Computed values

When trigonal HfSeTe (space group P3m1, No. 156) (+3.6% uniaxial strain parallel to [11-20]) is calculated with HSE06+D3(BJ), the volume is 26.5 Å³ per atom.
When orthorhombic Cs<sub>2</sub>CdSeS (space group Ima2, No. 46) is calculated with DFT (LDA), the volume is 33.8 Å³ per atom.